## cubic tin monophosphide, structure optimized with r2SCAN
PBEsol + Boltzmann transport with a constant mean free path results
remark: the same calculation in r2SCAN missed its lab check
apparent carrier density from the size of the mean Hall coefficient at 295 K: 2.69 ×10²² cm⁻³
Hall mobility at 295 K per nm of mean free path: 2.57 cm²/(V s)

## C15 Mo2Zr, structure optimized with r2SCAN
r2SCAN + Boltzmann transport with a constant mean free path results
remark: this method missed its lab check; the bands' parts of the mean Hall coefficient nearly cancel, so unequal scattering could change even its sign
apparent carrier density from the size of the mean Hall coefficient at 295 K: 30.9 ×10²² cm⁻³
Hall mobility at 295 K per nm of mean free path: 0.168 cm²/(V s)

## Ca5Pb3 (P63/mcm), r2SCAN structure
r2SCAN + SOC + Boltzmann transport with a constant mean free path results
remark: the same calculation in r2SCAN missed its lab check; so anisotropic that a polycrystal's value can lie far from the mean
apparent carrier density from the size of the mean Hall coefficient at 295 K: 0.633 ×10²² cm⁻³
Hall mobility at 295 K per nm of mean free path: 1.98 cm²/(V s)

## LaPd (Cmcm), r2SCAN structure, axes a < c < b
r2SCAN + Boltzmann transport with a constant mean free path results
remark: this method missed its lab check
apparent carrier density from the size of the mean Hall coefficient at 295 K: 9.76 ×10²² cm⁻³
Hall mobility at 295 K per nm of mean free path: 0.522 cm²/(V s)

## intermetallic ZrCu2Cd (#225), structure optimized with r2SCAN
HSE06 + Boltzmann transport with a constant mean free path results
remark: the same calculation in r2SCAN missed its lab check
apparent carrier density from the size of the mean Hall coefficient at 295 K: 1.51 ×10²² cm⁻³
Hall mobility at 295 K per nm of mean free path: 2.38 cm²/(V s)

## intermetallic Zr3Pd4 (#148), structure optimized with r2SCAN
LAK + Boltzmann transport with a constant mean free path results
remark: the same calculation in r2SCAN missed its lab check
apparent carrier density from the size of the mean Hall coefficient at 295 K: 1.47 ×10²² cm⁻³
Hall mobility at 295 K per nm of mean free path: 2.00 cm²/(V s)

## hafnium tungsten silicide (HfWSi) (#62), r2SCAN-relaxed structure, b < a < c
HSE06 + Boltzmann transport with a constant mean free path results
remark: the same calculation in r2SCAN missed its lab check
apparent carrier density from the size of the mean Hall coefficient at 295 K: 6.97 ×10²² cm⁻³
Hall mobility at 295 K per nm of mean free path: 0.401 cm²/(V s)

## intermetallic Hf2Be17 (#166), structure optimized with r2SCAN
r2SCAN + Boltzmann transport with a constant mean free path results
remark: this method missed its lab check; the bands' parts of the mean Hall coefficient nearly cancel, so unequal scattering could change even its sign
apparent carrier density from the size of the mean Hall coefficient at 295 K: 2.45 ×10²² cm⁻³
Hall mobility at 295 K per nm of mean free path: 1.41 cm²/(V s)

## intermetallic Zr6CuBi2 (#189), structure optimized with r2SCAN
r2SCAN + SOC + Boltzmann transport with a constant mean free path results
remark: the same calculation in r2SCAN missed its lab check; so anisotropic that a polycrystal's value can lie far from the mean
apparent carrier density from the size of the mean Hall coefficient at 295 K: 0.575 ×10²² cm⁻³
Hall mobility at 295 K per nm of mean free path: 5.55 cm²/(V s)

## Ba3Cd2As4 (C2/m), r2SCAN structure, axes b < c < a
LAK + Boltzmann transport with a constant mean free path results
remark: the same calculation in r2SCAN missed its lab check; without dispersion, so weakly bound layers or chains may lie too far apart; its Fermi surface is small, so slight doping could change this greatly; it has a gap, or nearly one, in some functional, so may be no metal; so anisotropic that a polycrystal's value can lie far from the mean
apparent carrier density from the size of the mean Hall coefficient at 295 K: 0.0140 ×10²² cm⁻³
Hall mobility at 295 K per nm of mean free path: 6.64 cm²/(V s)

## diniobium carbide (#164), structure optimized with r2SCAN
HSE06 + Boltzmann transport with a constant mean free path results
remark: the same calculation in r2SCAN missed its lab check; the lattice has imaginary phonons at 295 K in one or more functionals
apparent carrier density from the size of the mean Hall coefficient at 295 K: 0.380 ×10²² cm⁻³
Hall mobility at 295 K per nm of mean free path: 6.81 cm²/(V s)

## cubic Laves phase Mo2Hf, structure optimized with r2SCAN
PBEsol + Boltzmann transport with a constant mean free path results
remark: the same calculation in r2SCAN missed its lab check
apparent carrier density from the size of the mean Hall coefficient at 295 K: 42.9 ×10²² cm⁻³
Hall mobility at 295 K per nm of mean free path: 0.123 cm²/(V s)